Calculated properties

When Ge3Hf3N8 [P-6] is calculated with GLLB-SC, the me* is 0.34 m₀. We ran PET-OMAD-S+D3(BJ) (machine-learned potential) on Ba2ZrTiO6 [Fm-3m] (at 6 GPa) and found that its enthalpy relative to the Pmm2 phase is -20.89 meV/atom. We ran DFT-PBEsol on ordered In0.5Ga0.5N [R3m] (+0.5% [0001] uniaxial strain) and found that its energy relative to the unstrained structure is 0.263 meV/atom and its uniaxial stress σ (positive in tension) is 1.375 GPa. When KBeN [Cmce] is calculated with DFT-PBEsol, the crystal density is 2.558 g/cm³, the average nearest-neighbor distance is 2.043 Å, the a-axis lattice constant is 9.737 Å, the length of lattice vector b is 5.753 Å, the unit cell dimension c is 5.759 Å and the K-site bond length averaged over the 11 nearest neighbours is 2.914 Å. We ran r²SCAN+D3(BJ) on HfSSe [P6_3mc] (at 1 gigapascals) and found that its theoretical band-gap energy is 0.22 eV. We ran DFT-PBE on La2Cl3Br3 [Pm] (+1.8% shear strain between [010] and [001]) and found that its energy relative to the unstrained structure is 0.645 meV/atom and its τ is 0.384 GPa. When a sheet of CuO is calculated with DFT-PBEsol, the average nearest-neighbor distance is 1.924 Å, the out-of-plane distance between the outermost atoms is 0.471 Å, the a-axis lattice constant is 3.819 Å and the Cu-site bond length averaged over the 4 nearest neighbours is 1.924 Å. When ψ-Au3In2 ((0001) in-plane biaxial strain of +2.4%, no out-of-plane cell relaxation) is calculated with PET-MAD-S 1.6 (machine-learned potential), the energy relative to the unstrained structure is 13.26 meV/atom and the mean biaxial stress (tension positive) is 3.911 GPa. We ran DFT-PBEsol on GeSiO4 [P-6m2] (at 2 GPa) and found that its theoretical minimum direct band gap is 4.032 eV. When L12 PtNi3 [Pm-3m] (on the lattice of PtCu3) is calculated with DFT-PBE (remark: without LO-TO splitting), the highest phonon wavenumber at q = 0 (without LO–TO splitting) is 210 cm-1. When TlPbI3 [Pm-3m] (cell parameters taken from CsPbI3) is calculated with revPBE, the bulk modulus B0 is 11 GPa. We ran EAM (force field) on TiWAl6 [P4/mmm] (remark: doubtful: it relaxed to a cell whose proportions differ from the given one's by over 8%) and found that its C44 is 32.28 GPa, its isotropic Poisson ratio (VRH) is 0.362, its aggregate compressional wave velocity VP is 4.896 km s⁻¹, its polycrystalline shear wave velocity is 2.279 km s⁻¹ and its Debye temperature from elastic constants is 298.1 K.